Simulation summary

[MEAM (force field)] B20 PdAl(1 1 0) surface, film 13.7 angstroms in thickness: surface energy = 1.54 J/m²
[hybrid DFT (HSE06)] monoclinic SrCu2In5(0 0 1) surface (#12), film 12.1 angstroms in thickness (remark: doubtful: it includes the strain energy of another functional's geometry): surface energy = 0.68 J/m²
[AM05] Sr4HfO6 (R-3c), neutral Sr vacancy (6-fold site), 44-atom cell: net spin moment of the cell = 2.001 μB, largest spin moment on one atom = 0.184 μB
[r2SCAN+SOC] cubic Ti3Te (#223), neutral titanium-on-tellurium antisite defect, 32-atom cell, Ti-rich growth conditions (remark: doubtful: it includes the strain energy of another functional's geometry): formation energy = 0.00 eV
[DFT (LDA)] tetragonal Hf3B2 (#127): density of states within about 0.4 eV of the Fermi level = 0.825 states/eV per atom
[DFT-PBEsol] Ruddlesden–Popper Sr3Ti2O7 (#139), silver substituting for titanium, site fraction 1/8: calculated widest gap near the Fermi level = 0.570 eV, calculated gap between filled and empty levels = 0.000 eV [expt.: undoped Sr3Ti2O7 (layered perovskite, I4/mmm): band gap = 3.2 eV]
[DFT (r2SCAN)] NiTa2Se6, bromine substituting for selenium (site 2 of 3) in a sheet, site fraction 1/18 (remark: doubtful): work function = 5.07 eV
[N12-SX] CaCoSi (P4/nmm), Au substituting for Co, 1 in 8: density of states within about 0.4 eV of the Fermi level = 0.312 states/eV per atom
[SevenNet-l3i5 (machine-learned potential)] rhombohedral ordered BaSe0.5Te0.5 (#166): volume = 40.4 Å³ per atom
[DFT (LDA)] rhombohedral KCrSeTe(11-20) surface (#160), film 7.9 angstroms in thickness (remark: doubtful: it includes the strain energy of another functional's geometry): surface energy = 0.58 J/m²
[DFT-PBEsol] Nb8Au (I4/mmm), (100) surface, 9.7 Å film: density of states within about 0.2 eV of the Fermi level = 1.226 states/eV per atom
[HSEsol] monoclinic MgLaCu2Si2 (#12), gold substituting for copper, site fraction 1/8: density of states within about 0.4 eV of the Fermi level = 0.294 states/eV per atom
[HSE12s] trigonal NiCu2(10-10) surface (#164), film 10.8 angstroms in thickness: density of states within about 0.2 eV of the Fermi level = 0.333 states/eV per atom
[TM] cubic IrRhZnSn(1 1 0) surface (#216), film 11.0 angstroms in thickness: density of states within about 0.2 eV of the Fermi level = 0.471 states/eV per atom
[HISS] cubic Pd2AuBi(1 1 0) surface (#225), film 9.3 angstroms in thickness (remark: doubtful): density of states within about 0.2 eV of the Fermi level = 0.343 states/eV per atom
[hybrid DFT (HSE06)] monoclinic ordered PbS0.25Se0.25Te0.5(0 1 0) surface (#8), film 11.0 angstroms in thickness: ionization potential = 4.88 eV
[rev-vdW-DF2] 2H-WSe2 (P63/mmc), Co substituting for W, 1 in 8 (remark: doubtful: the moment doesn't fit the electron count, so bands are partly filled on this k-mesh): net spin moment of the cell = 1.767 μB, largest spin moment on one atom = 1.211 μB
[DFT (r2SCAN)] BeZnS2, (010) film, about 7 Å thick ({110} on the underlying cubic axes), with Te for the outermost S: ionization potential = 5.39 eV
[HISS+SOC] In5GaSb6 (C2), (100) surface, 20.5 Å film: calculated smallest direct gap = 0.855 eV
[MACE-MPA-0 (machine-learned potential)] fergusonite lanthanum orthoniobate (#15), rhenium substituting for niobium, site fraction 1/4: substitution energy = 4.92 eV
[HSE12s] InAl2NP2 (Imm2), (100) surface, 9.4 Å film: calculated smallest direct gap = 2.118 eV
[DFT (r2SCAN)] rhombohedral K8Na3Tl13 (#166), cesium substituting for potassium (12-fold site), site fraction 1/8: density of states within about 0.4 eV of the Fermi level = 0.433 states/eV per atom
[DFT (LDA)] Ba2Sr6Ca (C2/m), (100) surface, 12.5 Å film: work function = 0.93 eV
[HSEsol] triclinic AuCuSn3 (#2): calculated band gap = 0.00 eV